Calculated properties

HCOOH* + Cl* → HCOO* + HCl* on Ni(111) | harmonic transition-state theory on rev-vdW-DF2 (remark: this method missed its lab check on barriers; only an estimate, as no saddle converged) | log10(kf/s⁻¹) at 200 °C, per site at unit coverages: 2.2 | log10(kf/s⁻¹) at 300 °C, per site at unit coverages: 4.0 | log10(kf/s⁻¹) at 400 °C, per site at unit coverages: 5.3 | base-10 logarithm of the per-site reverse rate constant in s⁻¹ at 300 °C and unit coverages: 10.4
bare Rh(111), O atom (bonded to C, and to Rh of the surface) of intact adsorbed EtCOOH, coverage 1.01 per nm² | RPBE ΔSCF on r2SCAN+rVV10 geometries (remark: not checked against measurements) | core-level O 1s binding-energy shift (relative to O bonded to C in gaseous EtCOOH, after adding the adsorbate-free surface's work function): -0.92 eV
(100)-(2×1) Si₀.₅Ge₀.₅ with one F on each dimer atom, etch step F2(g) → F (on a further Ge) + F (on its neighbour Ge and a further Ge), with the surface's Ge-Ge parted (the first reaction of F2 near the Si-Ge back bond of (*Ge)(*Si)SiF2; once the site has reacted with 1 F2), starting site geometry: one Si bound to F (1.59 Å), F (1.59 Å), Si (2.34 Å) and Ge (2.38 Å), cell area: 1.22 nm² | HSE06-D3(BJ)//r2SCAN+rVV10 (remark: r2SCAN+rVV10 missed its lab check on barriers; another bond may react more easily; one random arrangement of the alloy; the saddle may be that of another motion) | activation barrier relative to the adsorbed state: 0.07 eV | transition state energy with respect to the separated reactants: 0.04 eV | energy barrier for the back reaction: 4.38 eV | Ea,overall (largest rise from any state to a later one): 0.07 eV
Ti solute at the fcc Cu Σ5 (001) twist grain boundary, 1 solute atom per 0.64 nm² | r2SCAN (remark: only its sign was checked against measurements) | effect of solute on work of separation, per solute atom, Rice-Wang (positive = cohesion-enhancing, negative = embrittling), without solute rearrangement to other surface sites: 0.54 eV | ΔW_sep per unit area, no solute redistribution after cleavage: 0.14 J m⁻²
hydroxylated monoclinic ZrO2(-111), with 4.5 bridging OH per nm², reaction O-H* + HfCl4 → O-HfCl3* + HCl at a full inhibitor layer of acetylacetone (enol) (bound by Hacac + OH* → C5H7O2* + H2O; 3.0 per nm²), 1.33 nm² cell | ωB97M-V//r2SCAN+rVV10 (remark: not checked against measurements) | overall energy change of reaction from isolated reactants to isolated products: -1.28 eV
a C vacancy near the interface of SiO2 on 4H-SiC(11-20), 0.8 Å into the 4H-SiC from interface 2, at a site bonded to 1 O + 3 Si | TASK (remark: one site in one model; shallow levels aren't counted; the defect moves or rebonds away from this site; includes a wider rearrangement of the stack; a charge may be bound only by the small cell) | favoured charge state with the Fermi energy at the 4H-SiC VBM: 2 e | thermodynamically stable charge state with the Fermi level at the 4H-SiC CBM: -4 e
aqueous deprotonation reaction [VOCl(OH)(H₂O)₃]⁺ → [VO₂Cl(H₂O)₃] + H⁺ | PBE0-D3(BJ)/SMD//B3LYP-D4 with 12 explicit outer waters (remark: the same calculation in ωB97M-V/SMD missed its lab check; the method's mean absolute error on like measurements is 2.2 log units) | acidity constant pK_a at 25 °C: -1.7
reaction Al(C2H5)2(dmap)* → Al(C2H5)(dmap)* + C2H5* on Al-terminated θ-CuAl2(001), dmap: 1-dimethylamino-2-propoxide | harmonic transition-state theory on RPBE//rev-vdW-DF2 (remark: the barrier may be far too high, as the path may not begin at the reactant's lowest pose) | lg(k_fwd/s⁻¹) at 200 °C: 4.2 | lg(k_fwd/s⁻¹) at 300 °C: 5.7 | lg(k_fwd/s⁻¹) at 400 °C: 6.8 | base-10 logarithm of the per-site reverse rate constant in s⁻¹ at 300 °C and unit coverages: 0.2 | log₁₀ of the surface reaction probability per collision from the gas phase at 300 °C: -12.5